Calculations on cubic Gd3YO6 (gadolinium yttrium oxide) (space group #206) with HSE06 hybrid DFT yield a calculated bandgap energy of 5.29 eV.
Calculations on Ce3Rh2Ga2 (space group Pbcm) with r2SCAN meta-GGA yield a calculated bandgap energy of 0.00 eV.